Q: What does r2SCAN give for Ti at the Cu(111)/Ta-terminated rock-salt TaN(111) coincidence interface (Γ = 1/0.72 atoms/nm², 13:9 interface supercell, twisted by 13.9°, TaN lattice strained -2.3% and -2.3%) (remark: not checked against measurements; an idealized interface, with no sites tried inside the TaN; the partner has distorted; the conductor would break within itself first)?
A: The E_seg,FS (solute, bulk Cu substitutional site to Cu fracture surface, negative if bound) is -0.19 eV.

Task: estimate the r2SCAN result for Pd segregated to the coincidence interface between Cu(111) and N-terminated wurtzite AlN(000-1) (Γ = 1/0.72 atoms/nm², 13:9 interface supercell, twisted by 13.9°, AlN lattice strained -2.2% and -2.2%) (remark: not checked against measurements; an idealized interface, with no sites tried inside the AlN; the cell's two interfaces act on each other across the thin layer; the fracture surfaces are metastable; the conductor would break within itself first; includes a transfer of charge that parted faces wouldn't have).
Answer: E_seg^FS, solute from a bulk substitutional site in Cu to the AlN fracture surface (negative = binding) 0.39 eV